- LaLu$_3$N$_4$ (space group No. 221): optB88-vdW (remark: doubtful: it includes the strain energy of another functional's geometry) energy relative to the composition-weighted average of LuN and LaN in their Fm$\bar{3}$m forms 173.0 meV/atom